DFT results

r2SCAN+rVV10 gives Fm-3m NdTe(100) on F-43m CdSe(110) a shortest nearest-neighbor distance across the interface of 2.94 Å and an interface dipole (ID) of -1.19 eV.
r2SCAN+rVV10 with HSE06 band edges predicts that ScAl3N4 (010) [Cm] [wurtzite (11-20)]/HfO2 (210) [Pca2_1] has a VBO (ScAl3N4 − HfO2) of 1.60 eV and a CBO (ScAl3N4 − HfO2) of 0.60 eV.
r2SCAN+rVV10 predicts that the Au (111) [Fm-3m]/Ba2MgWO6 (111) [Fm-3m] interface has a shortest nearest-neighbor distance across the interface of 2.75 Å and an interface dipole (ID) of 1.84 eV.
r2SCAN+rVV10 predicts that AgMg (110) bonded to ZrN (001) has a work of separation (WoS) of 1.59 J m⁻², a work of adhesion (capped at twice the metal surface energy) of 1.59 J m⁻², a θ_c of 63 deg and an interfacial separation of 2.69 Å.
dielectric-dependent PBE0 predicts that amorphous Ge0.7Y0.3O1.85/GaN (remark: a learned potential made the glass) has a theoretical insulator bandgap E_g of 6.070 eV.
r2SCAN+rVV10 predicts that the Hf3Ge (100) [P4_2/n]/Rh2O3 (100) [Pbcn] interface has a shortest nearest-neighbor distance across the interface of 1.95 Å and an interface dipole (ID) of -1.02 eV.
r2SCAN with HSE06 band edges predicts that a VNi3 contact on Ge (100) (remark: this method failed its lab check) has an n-type Schottky barrier of 0.56 eV and a p-type Schottky barrier of 0.09 eV.
r2SCAN with hybrid band edges gives amorphous Tm0.8Al0.2O1.09N0.27/GaN (remark: a learned potential made the glass; this method failed a lab check: barrier for electrons; 4f levels left out) an electron injection barrier of 1.401 eV.
r2SCAN+rVV10 gives Re (0001) bonded to Ta2O5 (100) (remark: this method failed a lab check: a work of adhesion's change between two substrates) a work of separation (WoS) of 1.25 J m⁻², a work of adhesion (capped at twice the metal surface energy) of 1.25 J m⁻² and a θ_c of 128 deg.
r2SCAN with HSE06 band edges gives a PtSn2 contact on Si (100) (remark: this method failed its lab check) an n-type Schottky barrier of 0.64 eV and a p-type Schottky barrier of 0.47 eV.
r2SCAN gives N on the shared Ge/Si sublattice at the interface of NiSi0.5Ge0.5(010) with Si0.5Ge0.5(001) (1.62×10¹⁴ per cm²) (remark: another sort of site lies lower; a lone dopant may differ; an idealized interface; this method failed its lab check) a ΔE(X_Si, interface) vs. main interface site of 0.04 eV, an energy with respect to the main interfacial site when replacing silicon in the first atomic layer of NiSi0.5Ge0.5 of 0.09 eV, an energy difference ΔE (Ge site in the 2nd NiSi0.5Ge0.5 atomic plane minus main interfacial site) of 0.79 eV, an energy at the Ni site in bulk NiSi0.5Ge0.5 relative to the main interface site of 0.31 eV and an energy at the Ge site in bulk NiSi0.5Ge0.5 relative to the main interface site of 2.57 eV.
r2SCAN+rVV10 gives the PbSe (111) [Fm-3m]/ZnSb (001) [Pbca] interface a work of interfacial separation of 0.27 J m⁻², a shortest nearest-neighbor distance across the interface of 3.18 Å and an interface dipole (ID) of -0.14 eV.
r2SCAN gives Nb3Te on Si(001) an interfacial energy of 0.60 J m⁻².
r2SCAN+rVV10 with HSE06 band edges gives As2Te3 (001) [C2/m] covered by TiN (100) [Fm-3m] (remark: this method failed a lab check: a barrier's change between two metals on one substrate) an n-type Schottky barrier of 0.41 eV and a p-type Schottky barrier of 0.25 eV.
r2SCAN+rVV10 predicts that 4H SiC(11-20) on Cmcm MgTi2O5(110) has a work of interfacial separation of 2.21 J m⁻², a shortest nearest-neighbor distance across the interface of 1.70 Å and an interface dipole (ID) of 1.56 eV.
r2SCAN gives a crystalline W3Cr/amorphous HfO2 gate stack, with 7 O/nm² at the interface (remark: a learned potential made the glass) a work function of the separated electrode of 5.588 eV and an unrelaxed W_sep of 2.577 J m⁻².
HSE06 with spin–orbit coupling gives CdS/Hg0.125Mg0.875S0.375Se0.625 on a (001) InP substrate a CBO (Hg0.125Mg0.875S0.375Se0.625 − CdS) of 0.655 eV, a VBO (CdS − Hg0.125Mg0.875S0.375Se0.625) of 0.057 eV, a theoretical E_g(CdS) of 2.092 eV and a theoretical E_g(Hg0.125Mg0.875S0.375Se0.625) of 2.803 eV.
r2SCAN+rVV10 gives the Mg3P2 (100) [Ia-3]/AgGaSe2 (101) [I-42d] interface a work of interfacial separation of 0.92 J m⁻², a shortest nearest-neighbor distance across the interface of 2.24 Å and an interface dipole (ID) of -0.48 eV.
r2SCAN predicts that a HfSn contact on AlAs (001) has an interfacial energy of 0.59 J m⁻².
HSE06 with spin–orbit coupling predicts that HgxMg1−xTe (x = 0.5625)/MgTe on a (110) CdTe substrate has a CBO (MgTe − Hg0.5625Mg0.4375Te) of 1.257 eV, a VBO (Hg0.5625Mg0.4375Te − MgTe) of 0.672 eV, a theoretical E_g(Hg0.5625Mg0.4375Te) of 0.961 eV and a theoretical E_g(MgTe) of 2.891 eV.
r2SCAN+rVV10 with HSE06 band edges gives R-3m KLaTe2(0001) on R3m InSe(0001) a VBO (KLaTe2 − InSe) of 1.55 eV and a CBO (KLaTe2 − InSe) of 2.39 eV.
r2SCAN+rVV10 gives the LaCu2 (0001) [P6/mmm]/VIr3 (110) [Pm-3m] interface a work of interfacial separation of 4.65 J m⁻², a shortest nearest-neighbor distance across the interface of 2.49 Å and a ΔΦ (LaCu2 relative to VIr3) of -0.39 eV.
r2SCAN+rVV10 with HSE06 band edges predicts that Pm-3m PdCu3(111) on R-3c Cr2O3(0001) (remark: this method failed a lab check: a barrier's change between two metals on one substrate) has an n-type Schottky barrier of 1.94 eV and a p-type Schottky barrier of 2.61 eV.
r2SCAN+rVV10 predicts that the InP (110) [F-43m]/IrF3 (10-14) [R-3c] interface has a work of interfacial separation of 2.09 J m⁻², a shortest nearest-neighbor distance across the interface of 2.20 Å and an interface dipole (ID) of -1.95 eV.